{"compound": "OH-terminated a-SiO2 (4.1 groups/nm²) following O–H* + Ru(tmm)(CO)3(g) → O–Ru(CO)3(tmm·H)*", "system": "reaction Ru(CO)3(tmm·H)* + H2 → RuH(CO)3(tmm·H)* + H* (with that H on an atom that held the fragment), 1.45 nm² slab cell, gas phase at 10 Pa", "method": "transition-state theory on r²SCAN+rVV10", "remark": "not checked against measurements; one patch of a glass that a learned potential made; the slab has a lower form; with estimated vibrations", "log10 of the prefactor of the reaction from the adsorbed state in s⁻¹ (250 °C)": 11.3, "log10 of the rate constant of the reaction from the adsorbed state in s⁻¹ (250 °C)": -1.4}